DFT results

- YMo$_{19}$O$_{59}$ (No. 1): r2SCAN+U formation enthalpy -1.93 eV atom⁻¹
- Ca$_{3}$GeO$_{4}$(O$_{2}$) (No. 36): r2SCAN+rVV10 net magnetic moment μ 0.00 μB per atom
- BaMgSe2 (Pnma): r2SCAN average volume per atom 29.9 Å^3/atom
- Bi2P3N7 (P-421m), (001) surface: r2SCAN IP 3.99 eV
- Sr3Ga2Ge4O14 (P321), (10-11) surface: PBEsol surface energy 1.04 J m-2
- TiGe$_{23}$N$_{32}$(01$\bar{1}$2) slab (No. 166): r2SCAN surface energy 2.31 J m-2
- KLaCo$_{3}$Ge$_{3}$ (No. 129): PBEsol net magnetic moment μ 0.00 μB per atom
- SrB$_{3}$O$_{5}$F (No. 4): HSE06 calculated E$_{g}$^dir 9.30 eV, calculated band gap with SOC 8.94 eV
- Sr$_{4}$ON$_{2}$(10$\bar{2}$) slab (No. 10): r2SCAN surface energy 0.49 J m-2
- Li6CdZn5V5SbO24 (P1): PBEsol modulus of rigidity 19 GPa, elastic modulus 52 GPa
- CaHg$_{2}$O$_{2}$ (No. 15): HSE06 calculated E$_{g}$^dir 2.46 eV
- Mg$_{4}$PoSe$_{3}$ (No. 187): r2SCAN net magnetic moment μ 0.00 μB per atom
- In2AsTe (P-3m1): r2SCAN+rVV10 formation enthalpy -0.37 eV atom⁻¹
- spinel Y$_{2}$MgSe$_{4}$(111) slab: r2SCAN surface energy 0.70 J m-2
- MgAu$_{2}$HfO$_{4}$ (No. 60), N at the O position (N$_{O}$): the study of a defect (r2SCAN, against HSE06's band edges, with one trapped carrier's self-interaction removed) ΔE$_{f}$ of the defect at midgap under optimal growth conditions for its formation 3.85 eV
- BaSr$_{4}$Ni (No. 15): r2SCAN formation enthalpy 0.03 eV atom⁻¹
- Lu$_{7}$RhGe$_{4}$O$_{20}$(10$\bar{1}$) slab (No. 1): r2SCAN surface energy 1.13 J m-2
- Gd$_{7}$TiV$_{7}$SiO$_{32}$(110) slab (No. 42): r2SCAN surface energy 1.47 J m-2
- Li$_{3}$GeBO$_{5}$ (No. 33): B3LYP calculated energy gap 6.92 eV
- MgTa2F12 (R-3): r2SCAN (remark: with most of the surface rearranged) ⟨γ⟩_Wulff 0.24 J m-2, fraction of the Wulff shape covered by the predominant {hkl} family 46 %, flatness of the Wulff construction 1.04, crystal elongation from the Wulff construction 1, sphericity of the Wulff shape 0.92, energy of formation for a particle 5 nanometres in size -3.555 eV atom⁻¹
- BaCaHf$_{2}$O$_{6}$ (No. 146): HSE06 average volume per atom 13.9 Å^3/atom
- MgPtO$_{2}$(OH)$_{2}$ (No. 14): r2SCAN formation enthalpy -1.44 eV atom⁻¹
- Tm2Ru3Ge5 (Ibam), (211) surface: r2SCAN surface energy 1.44 J m-2
- Zn$_{2}$GaGeSiAs$_{5}$(101) slab (No. 20): r2SCAN+rVV10 IP 5.26 eV
- Sc$_{3}$Ni(100) slab (No. 62), non-spin-polarized: r2SCAN work function 2.74 eV
- Sc$_{3}$TiC$_{2}$ (No. 164): r2SCAN (remark: the magnetic order is undecided) site magnetic moment (max.) 0.49 μ_B, μ$_{0M}$ 0.00 T, magnitude of the spin polarisation of the Fermi-level density of states 0.00 %, energy by which FM order is favored over the best competing order -2 meV per magnetic atom
- Bi$_{5}$NiPd$_{10}$Te$_{7}$(0001) slab (No. 156): RPBE RPBE adsorption energy of OOH 4.29 eV
- Ta$_{6}$PdPo (No. 63): r2SCAN formation enthalpy -0.07 eV atom⁻¹
- MgAuGa$_{2}$ (No. 164): r2SCAN calculated energy gap 0.00 eV
- P$_{15}$S$_{2}$ (No. 2): HSE06 calculated E$_{g}$^dir 0.88 eV
- In$_{16}$Sn$_{16}$O$_{55}$Se (No. 35): r2SCAN formation enthalpy -1.74 eV atom⁻¹
- Sm$_{2}$YAu$_{3}$Sb$_{4}$ (No. 166): r2SCAN (remark: 4f moments left out) net magnetic moment μ 0.00 μB per atom